Calculated properties

## (101)-oriented α-cristobalite SiO2 with a single-silanol surface concentration of 4.9 × 10¹⁴ cm⁻², adsorbed product of the step O-HfCl3* + HCOOH → O-HfCl2(O2CH)* + HCl (earlier: HfCl4 binds at O-H and loses Cl as HCl), surface coverage 0.61 nm⁻²
r2SCAN on r2SCAN+rVV10 geometries results
remark: the product may have lower forms
E_vac(with adsorbate) − E_vac(without adsorbate): 0.22 eV

## amorphous Al2O3 with 7.2 OH per nm², reacted CF3COOH (split into C2F3O2 (on Al) and H (on O)), coverage 0.90 per nm²
r2SCAN on r2SCAN+rVV10 geometries results
remark: one small patch, and a learned potential made the glass; the surface is metastable, as it has a lower form; other products may be lower
E_vac(with adsorbate) − E_vac(without adsorbate): 0.12 eV

## a-InGaZnO4 functionalized with OH at 6.9 groups/nm², intact adsorbed HNMe2, surface coverage 0.86 nm⁻²
r2SCAN on r2SCAN+rVV10 geometries results
remark: one small patch, and a learned potential made the glass; the surface is metastable, as it has a lower form
E_vac(with adsorbate) − E_vac(without adsorbate): -0.57 eV

## bare (-111) surface of monoclinic HfO2, adsorbed product of the step HfCl4 → HfCl3* + Cl*, surface coverage 0.76 nm⁻²
r2SCAN on r2SCAN+rVV10 geometries results
remark: the product may have lower forms
E_vac(with adsorbate) − E_vac(without adsorbate): 0.84 eV

## β-Si3N4(0001) surface with 6.0 OH and 6.0 NH groups per nm², intact adsorbed HfCl4, surface coverage 0.67 nm⁻²
r2SCAN on r2SCAN+rVV10 geometries results
remark: the surface is metastable, as it has a lower form; a bond of the surface opens
E_vac(with adsorbate) − E_vac(without adsorbate): 0.42 eV

## GaN(10-10) (clean surface), reacted H2S (split into SH (on Ga) and H (on N)), surface coverage 1.01 nm⁻²
r2SCAN on r2SCAN+rVV10 geometries results
remark: other products may be lower
E_vac(with adsorbate) − E_vac(without adsorbate): 0.21 eV

## bare AlN(10-10), reacted HCOOH (split into CHO2 (on Al) and H (on N)), coverage 1.08 per nm²
r2SCAN on r2SCAN+rVV10 geometries results
remark: other products may be lower
E_vac(with adsorbate) − E_vac(without adsorbate): -0.51 eV

## Si0.5Ge0.5(100)-(2×1), with one H on each dimer atom, reacted EtCOOH (turned into C3H7O2 (with H from the slab, on Si)), coverage 0.82 per nm²
r2SCAN on r2SCAN+rVV10 geometries results
remark: one random arrangement of the alloy; other products may be lower
E_vac(with adsorbate) − E_vac(without adsorbate): -0.35 eV

## hydrogen-passivated Si(100)-2×1 surface with a single H on every dimer atom, reacted HCHO (turned into CH3O (with H from the slab, on Si)), surface coverage 0.85 nm⁻²
r2SCAN on r2SCAN+rVV10 geometries results
remark: other products may be lower
E_vac(with adsorbate) − E_vac(without adsorbate): -0.03 eV

## clean Ge(100)-p(2×2) with buckled dimers, reacted GaMe3 (split into C2H6Ga (on Ge) and CH3 (on Ge)), surface coverage 0.78 nm⁻²
r2SCAN on r2SCAN+rVV10 geometries results
remark: other products may be lower
E_vac(with adsorbate) − E_vac(without adsorbate): -0.43 eV

## 4H-SiC(0001), with one H on each top Si atom, reacted H2O2 (split into OH (with H from the slab, on Si) and H2O (with no bond to the surface)), coverage 1.02 per nm²
r2SCAN on r2SCAN+rVV10 geometries results
remark: other products may be lower
E_vac(with adsorbate) − E_vac(without adsorbate): -0.29 eV

## amorphous Si2N2O with 1.7 NH2, 3.4 OH and 3.4 NH per nm², reacted MeCHO (turned into C2H6NO (with NH2 from the slab, on Si)), surface coverage 0.85 nm⁻²
r2SCAN on r2SCAN+rVV10 geometries results
remark: one small patch, and a learned potential made the glass; the surface is metastable, as it has a lower form; other products may be lower
E_vac(with adsorbate) − E_vac(without adsorbate): -0.15 eV